Computed values

The (110) surface of Ho2Sn2O7 (Fd-3m) (ending in half a plane of O over half a plane of HoSn, half a plane of O and HoSnO3, from the bulk band edges) was studied in r2SCAN meta-GGA (remark: 4f levels left out), where its valence band maximum below the vacuum level equals 6.50 eV.